Task: estimate the HSE06@PBE result for a sheet of AgAs2BiSe6 (remark: doubtful).
Answer: EA 4.65 eV

Q: What does r²SCAN give for ZrSc₄N in C2/c, no. 15?
A: The electronic DOS in a window of about ±0.4 eV centered on the Fermi energy is 1.058 states/eV per atom.

Q: What does PET-OMat-S (machine-learned potential) give for Al₆CuRh in P-6m2, no. 187?
A: The atomic volume is 15.6 Å^3/atom.

Q: What does HSE give for W6Cu7 in R-3m (+3% uniaxial strain along [1-100], other dimensions held)?
A: The calculated electronic band gap is 0.00 eV.